Calculations on LaNi$_{4}$Co (No. 65) with DFT-PBEsol yield a formation energy per atom of -0.20 eV per atom. When LaNi4Co (CaCu5 type, P6/mmm) is measured, the formation enthalpy is -147.3 kJ/mol (298 K).
Calculations on Sc$_{2}$CuC$_{2}$ (No. 12) with DFT-r2SCAN (remark: doubtful: two programs disagree under PBEsol) yield an optical reflectivity at a wavelength of 589 nm of 38.77 %, a refractive index at 589 nm of 2.750 and an imaginary part of the refractive index at 589 nm of 1.975.
Calculations on C$_{8}$H$_{6}$Te$_{2}$ (No. 14) with HSE06+D3(BJ) yield a theoretical band gap of 2.60 eV.
Calculations on Co$_{4}$PdCu (No. 174) (+1.6% uniaxial strain along [11-20]) with DFT-r2SCAN yield a magnetic moment per atom of 1.28 μB per atom.
Calculations on Mn$_{4}$Co$_{3}$Pd (No. 123) with PBEsol+SOC yield a magnetic moment per atom of 2.12 μB per atom.
With LAK, we obtain for W$_{2}$TiO$_{6}$ (No. 187) (remark: doubtful: it includes the strain energy of another functional's geometry) a formation energy per atom of -2.27 eV per atom.
With DFT-r2SCAN, we obtain for Nb$_{5}$Mn$_{4}$Ru (No. 123) (+2% biaxial strain in the (001) plane) an a of 3.132 Å, a length of lattice vector c of 15.22 Å, a calculated density of 8.738 g/cm3, an average nearest-neighbour interatomic distance of 2.668 Å, a shortest Mn–neighbor distance in the first coordination shell of 2.647 Å and a maximum distance from Mn to its first-shell neighbors of 2.698 Å.
Calculations on RhAg2Cu2Al5 (Cm) with DFT-HSE06 yield a theoretical band gap of 0.00 eV.
Calculations on CuAg3Zn2Si2S8 (P1) (+1% uniaxial strain along [010]) with DFT-PBEsol yield an average volume per atom of 19.5 Å³/atom.
With DD-r²SCANH, we obtain for Ba$_{2}$CN$_{2}$Cl$_{2}$ (No. 12) a theoretical band gap of 6.59 eV.
Calculations on C$_{7}$H$_{5}$NS$_{5}$ (No. 2) (-1.5% uniaxial strain along [100]) with r²SCAN+D4 (remark: doubtful) yield a directionally averaged hole effective mass (harmonic mean) of 1.708 m_0.
Calculations on LaY$_{5}$Sb$_{6}$ (No. 12) (+3% shear strain between [100] and [010]) with DFT-PBEsol yield a DOS near E$_{F}$ (about ±0.4 eV) of 0.178 states/eV per atom, a ΔE vs. the undeformed cell of 3.112 meV atom⁻¹ and a shearing stress of 1.119 GPa.
Calculations on CaCuBi (No. 129) with OFR2 yield an average volume per atom of 23.7 Å³/atom.
With DFT-r2SCAN, we obtain for Ag5CoSn2 (R3m) a magnetic moment per atom of 0.22 μB per atom.
With DFT-PBEsol, we obtain for Rb$_{3}$CoH$_{6}$ (No. 225) (-1.2% biaxial strain in the (111) plane) a median photon energy of the optical transitions of 6.278 eV, a ΔE vs. the undeformed cell of 0.820 meV atom⁻¹ and a mean in-plane stress σ$_{∥}$ (positive = tensile) of -0.596 GPa.
Calculations on Co$_{2}$Pd$_{2}$Ni$_{3}$ (No. 44) with DFT-HSE06 yield a DOS near E$_{F}$ (about ±0.2 eV) of 0.309 states/eV per atom, a spin polarisation in the vicinity of the Fermi level of -28.51 % and a largest atomic spin magnetic moment of 2.295 Bohr magnetons.